DFT results

Compound  Case  Functional  Remark  E_pot − E_pot(slab at rest, projectile at ∞) [eV]
β-Si₃N₄(0001), 6.0 nm⁻² NH₂ + 6.0 nm⁻² NH, + 5.3 nm⁻² HCl  one impact of a neutral 25 eV Ar atom, incident along the normal, on a line that passes 1.56 Å from Cl 2.5 Å above the top and 0.60 Å from H 0.7 Å above the top, slab at 0 K, at the moment of the greatest force on the projectile  r²SCAN  not checked against measurements; one trajectory, not a mean  11.92
(0001) surface of α-quartz SiO₂ with 9.7 geminal silanols per nm², after 9.7 OH/nm² have been substituted by F  one impact of a neutral 50 eV Ar atom, straight down the normal, aimed 1.19 Å off the F atom sitting 1.3 Å above the top and 1.39 Å off the Si atom at the top, slab at 0 K, at the point of strongest force on the projectile  RPBE on r2SCAN geometries  not checked against measurements; one trajectory, not a mean  24.41